Computed values

We ran GGA-PBEsol on lattice diffusion of H in Mo (remark: the same calculation in r2SCAN missed its lab check) and found that its E_mig (interstitial H) is 0.16 eV.